First-principles data

| crystal | symmetry | system | method | remark | result | lab value |
|---|---|---|---|---|---|---|
| VRbN2 | Fd-3m, no. 227 | - | hybrid DFT (HSE06) | doubtful | calculated largest Eg near the Fermi energy 1.319 eV; calculated energy gap between occupied and unoccupied states 1.319 eV | - |
| Pd2ZrSr | P4/mmm, no. 123 | - | r2SCAN+SOC | doubtful: it includes the strain energy of another functional's geometry | ΔHf -0.6 eV atom⁻¹ | - |
| V5Ti | C2/m, no. 12 | Sc on the Ti site, 1 in every 4 substituted | DFT (r2SCAN) | - | ΔE_sub 0.9 eV | - |
| Pb2UTeO8 | P21/c, no. 14 | - | hybrid DFT (HSE06) | - | calculated largest Eg near the Fermi energy 3.683 eV; calculated energy gap between occupied and unoccupied states 3.683 eV | - |
| InGa4ScN6 | Pmm2 | - | DFT (r2SCAN) | - | V/N 13 Å³ per atom | - |
| ZrTe3 | P21/m | - | rev-vdW-DF2 | - | electronic DOS in a window of about ±0.4 eV centered on the Fermi energy 0.311 states/eV per atom | - |
| SnFeCu2S4 | P-42m, no. 111 | neutral missing Fe atom, cell size N_atoms = 32 | PBEsol+DMFT | - | maximum long-time d-shell magnetic moment in the paramagnetic phase 3.087 μB; highest instantaneous on-site magnetic moment of the d electrons 3.196 μB | - |
| VNa3Br6 (100) surface | C2, no. 5 | 13.4 Å thick film | r2SCAN+D3(BJ) | - | electron affinity 5.7 eV | - |
| Zr2TaC2N | P3m1 | B substituting for C (next to 3 Ta and 3 Zr), 1 in 8 | DFT-PBEsol | - | electronic DOS in a window of about ±0.4 eV centered on the Fermi energy 0.268 states/eV per atom | - |
| 2H-NbSe2 | - | Br on the Se site, 1 in every 16 substituted | HSE06+D3(BJ) | doubtful: the cells may differ in a second way, such as a distortion that only some of them made, so their differences needn't come from the stated change | ΔE_sub -0.9 eV | - |
| ZrY2Mg6 (10-10) surface | P6/mmm, no. 191 | 7.7 Å thick film | hybrid DFT (HSE06) | doubtful: it includes the strain energy of another functional's geometry | specific surface energy 0.9 J/m^2 | - |
| GaNiPt4 (100) surface | Cmmm, no. 65 | 7.8 Å thick film | v2-sregTM | - | electron work function 5.3 eV | - |
| Ni7Zn3 | C2/m | (110) surface, 10.3 Å film | hybrid DFT (HSE06) | - | magnetic moment 0.4 Bohr magnetons per atom | - |
| IrRuZrSc | F-43m, no. 216 | Hf on the Sc site, 1 in every 8 substituted | hybrid DFT (HSE06) | - | electronic DOS in a window of about ±0.4 eV centered on the Fermi energy 0.288 states/eV per atom | - |
| Ba2IrGaN | P4/mmm | Sr substituting for Ba, 1 in 12 | PET-MAD-S 1.6 (machine-learned potential) | - | ΔE_sub 0.1 eV | - |
| HfScNi2Al10 | I4/mmm | - | LAK | - | electronic DOS in a window of about ±0.4 eV centered on the Fermi energy 0.305 states/eV per atom | - |
| Mo6V (0001) surface | R-3m, no. 166 | 12.6 Å thick film | DFT (r2SCAN) | - | specific surface energy 3.3 J/m^2 | - |
| NaIBr2 | P63/mmc | (11-20) surface, 11.5 Å film | DFT (r2SCAN) | - | specific surface energy 0.1 J/m^2 | - |
| Al2B3P4As (11-20) surface | R3m, no. 160 | 3.5 Å thick film | DFT (r2SCAN) | - | calculated minimum direct energy gap 1.226 eV | - |
| In5Zn2Zr4 | P2/m, no. 10 | Hg on the Zn site, dopant: Hg, 25% | DFT (r2SCAN) | - | electronic DOS in a window of about ±0.4 eV centered on the Fermi energy 0.431 states/eV per atom | - |
| WAlO4 | C2/m | Pb substituting for Al, 1 in 6 | optB88-vdW | doubtful: it includes the strain energy of another functional's geometry | ΔE_sub 7.5 eV | - |
| BiSb3Ge2O10 | P1, no. 1 | - | DFT-PBEsol | - | V/N 14 Å³ per atom | - |
| PdS (101) surface | P42/mmc, no. 131 | 15.1 Å thick film | HISS | - | calculated minimum direct energy gap 1.858 eV | PdS (P42/m): band gap 1.6 eV (approximate, n-type) |
| Al4NiRh2 (0001) surface | R-3m, no. 166 | 13.3 Å thick film | DFT-PBEsol | - | specific surface energy 1.6 J/m^2 | - |
| Ag2Au3Pt2 (100) surface | C2/m, no. 12 | 9.5 Å thick film | hybrid DFT (HSE06) | - | electron work function 5.2 eV | - |
| Mn2Hf3S8 | C2/m | - | DFT (r2SCAN) | doubtful: two programs disagree under PBEsol | V/N 21 Å³ per atom | - |
| MoNb5 | C2/m, no. 12 | - | vdW-DF3-opt2 | - | electronic DOS in a window of about ±0.4 eV centered on the Fermi energy 1.186 states/eV per atom | - |
| Ni5Pt4Mn | P4/m, no. 83 | neutral missing Pt atom, cell size N_atoms = 30 | optPBE-vdW | - | electronic DOS in a window of about ±0.4 eV centered on the Fermi energy 1.392 states/eV per atom; spin polarization near the Fermi level -15.14 %; total spin moment ms of the cell 21.28 μB; maximum local spin moment 3.370 μB | - |
| Al3AgMn2 | P4/mmm, no. 123 | - | DFT (r2SCAN) | - | ΔHf -0.2 eV atom⁻¹ | - |
| BiRhBaO6 | P312, no. 149 | - | SevenNet-l3i5 (machine-learned potential) | - | ΔHf -1.3 eV atom⁻¹ | - |
| purple plague (Al2Au) | Fm-3m, no. 225 | Hg on the Al site, 1 in every 16 substituted | DFT (r2SCAN) | - | electronic DOS in a window of about ±0.4 eV centered on the Fermi energy 0.288 states/eV per atom | - |
| Ba2Sr2PBr5 | Immm | - | hybrid DFT (HSE06) | doubtful: two programs disagree under PBEsol | V/N 37 Å³ per atom | - |